formula; space group; case; theory; result
molybdenum vanadium tin sulfide Mo2VSnS8; P3m1; In_Mo (site 1 of 2), 1 in 6; r²SCAN; "DOS within ~0.4 eV of E_F 0.243 states/eV per atom; spin polarization around the Fermi energy 7.34 %; maximum spin magnetic moment on a single atom 1.107 Bohr magnetons"
SrMg8Zn4; I4/mmm; neutral N interstitial, 52-atom cell; vdW-DF2; DOS within ~0.4 eV of E_F 0.401 states/eV per atom
Ag-Cu-In compound Ag3CuIn8; P422; -; r2SCAN+SOC; DOS within ~0.4 eV of E_F 0.359 states/eV per atom
Zr2B; R3m; neutral Zr vacancy (site 2 of 4), 24-atom cell; r2SCAN+SOC; DOS within ~0.4 eV of E_F 0.777 states/eV per atom